At the r²SCAN level, CrV4S8 [P63/mmc] shows an average on-site harmonic force constant for chromium of 172 N/m, an average on-site harmonic force constant for vanadium of 261 N/m and an average on-site harmonic force constant for sulfur of 178 N/m.
At the r²SCAN level, Fe5Ni2 [I4/mmm] shows an average on-site harmonic force constant for iron of 177 N/m and an average on-site harmonic force constant for nickel of 126 N/m.
At the r²SCAN level, Cu2O7Sr4 [P2_1/c] shows an average on-site harmonic force constant for strontium of 124 N/m, an average on-site harmonic force constant for copper of 359 N/m and an average on-site harmonic force constant for oxygen of 151 N/m.
According to r²SCAN, CdO6Rb2Se2 [R-3m] has an average on-site harmonic force constant for rubidium of 39 N/m, an average on-site harmonic force constant for cadmium of 125 N/m, an average on-site harmonic force constant for selenium of 578 N/m and an average on-site harmonic force constant for oxygen of 209 N/m.
At the r²SCAN+rVV10 level, wurtzite GaSb shows an average on-site harmonic force constant for gallium of 133 N/m and an average on-site harmonic force constant for antimony of 154 N/m.
At the r²SCAN level, Cs2K2TeO5 [P42/mnm] shows an average on-site harmonic force constant for cesium of 36 N/m, an average on-site harmonic force constant for potassium of 55 N/m, an average on-site harmonic force constant for tellurium of 731 N/m and an average on-site harmonic force constant for oxygen of 172 N/m.
At the r²SCAN level, Ag5Ba2LaS6 [C2/m] shows an average on-site harmonic force constant for silver of 54 N/m, an average on-site harmonic force constant for barium of 63 N/m, an average on-site harmonic force constant for lanthanum of 120 N/m and an average on-site harmonic force constant for sulfur of 88 N/m.
According to r²SCAN, Na2O2Zn [P2_1/c] has an average on-site harmonic force constant for sodium of 61 N/m, an average on-site harmonic force constant for zinc of 186 N/m and an average on-site harmonic force constant for oxygen of 144 N/m.
According to r²SCAN, LaO4Ta [P2/c] has an average on-site harmonic force constant for lanthanum of 203 N/m, an average on-site harmonic force constant for tantalum of 572 N/m and an average on-site harmonic force constant for oxygen of 209 N/m.
According to r²SCAN, CsH3Li2O3 [P2_1/m] has an average on-site harmonic force constant for cesium of 47 N/m, an average on-site harmonic force constant for lithium of 80 N/m, an average on-site harmonic force constant for oxygen of 334 N/m and an average on-site harmonic force constant for hydrogen of 282 N/m.
According to r²SCAN+rVV10, Cs2Pt3S4 [Fmmm] has an average on-site harmonic force constant for cesium of 28 N/m, an average on-site harmonic force constant for platinum of 216 N/m and an average on-site harmonic force constant for sulfur of 156 N/m.
According to r²SCAN, marcasite-type NiSb2 has an average on-site harmonic force constant for nickel of 147 N/m and an average on-site harmonic force constant for antimony of 126 N/m.
According to r²SCAN, L12 Au3Cu has an average on-site harmonic force constant for copper of 44 N/m and an average on-site harmonic force constant for gold of 116 N/m.
According to r²SCAN, BaBi2Nb2O9 [Cmc2_1] has an average on-site harmonic force constant for barium of 146 N/m, an average on-site harmonic force constant for bismuth of 197 N/m, an average on-site harmonic force constant for niobium of 476 N/m and an average on-site harmonic force constant for oxygen of 181 N/m.
According to r²SCAN, As2LaO8Y [I-4] has an average on-site harmonic force constant for lanthanum of 218 N/m, an average on-site harmonic force constant for yttrium of 175 N/m, an average on-site harmonic force constant for arsenic of 748 N/m and an average on-site harmonic force constant for oxygen of 252 N/m.
According to r²SCAN+rVV10, AsSbSnZn [R3m] has an average on-site harmonic force constant for zinc of 82 N/m, an average on-site harmonic force constant for tin of 158 N/m, an average on-site harmonic force constant for antimony of 133 N/m and an average on-site harmonic force constant for arsenic of 136 N/m.
At the r²SCAN level, MoN3Y [Ama2] shows an average on-site harmonic force constant for yttrium of 154 N/m, an average on-site harmonic force constant for molybdenum of 609 N/m and an average on-site harmonic force constant for nitrogen of 252 N/m.
At the r²SCAN+rVV10 level, Si2Te3 [P-31m] shows an average on-site harmonic force constant for silicon of 135 N/m and an average on-site harmonic force constant for tellurium of 93 N/m.
According to r²SCAN, H4PdRb2 [P4_2/mnm] has an average on-site harmonic force constant for rubidium of 27 N/m, an average on-site harmonic force constant for palladium of 294 N/m and an average on-site harmonic force constant for hydrogen of 75 N/m.
At the r²SCAN level, beta-BFe shows an average on-site harmonic force constant for iron of 221 N/m and an average on-site harmonic force constant for boron of 228 N/m.
At the r²SCAN+rVV10 level, KLaS2 [R-3m] shows an average on-site harmonic force constant for potassium of 36 N/m, an average on-site harmonic force constant for lanthanum of 129 N/m and an average on-site harmonic force constant for sulfur of 79 N/m.
At the r²SCAN level, CrO(SeO4) [P-1] shows an average on-site harmonic force constant for chromium of 375 N/m, an average on-site harmonic force constant for selenium of 866 N/m and an average on-site harmonic force constant for oxygen of 254 N/m.
According to r²SCAN+rVV10, C8H10O8P2U [P21/c] has an average on-site harmonic force constant for uranium of 774 N/m, an average on-site harmonic force constant for hydrogen of 224 N/m, an average on-site harmonic force constant for carbon of 771 N/m, an average on-site harmonic force constant for phosphorus of 932 N/m and an average on-site harmonic force constant for oxygen of 342 N/m.
At the r²SCAN level, half-Heusler BiPdSc shows an average on-site harmonic force constant for scandium of 97 N/m, an average on-site harmonic force constant for palladium of 112 N/m and an average on-site harmonic force constant for bismuth of 140 N/m.